{"formula": "Ti3Mo", "sg": "Imma", "xc": "DFT-r2SCAN", "remark": "doubtful: the average over energy may be far from the value at the Fermi level itself, and can even change the other way", "density of states within about 0.2 eV of the Fermi level [states/eV per atom]": 1.066}
{"formula": "HgIn4P4S", "sg": "R3m", "xc": "HSEsol", "calculated band gap [eV]": 1.04}